When NiCoSi4 (space group R-3m) is calculated with r2SCAN, the formation energy is -0.42 eV/atom.
When Ta2HfO6 (space group P42/mnm) is calculated with r2SCAN, the formation energy is -3.09 eV/atom.
When GaSe (space group Pnnm) is calculated with vdW-DF-cx, the formation energy is -0.47 eV/atom. Experiment gives GaSe (phase not stated) a formation enthalpy of -35 kcal/mol (298 K, combustion calorimetry).
We ran r²SCAN+D4 on GaSiAsSe (space group R3m) and found that its formation energy is -0.38 eV/atom.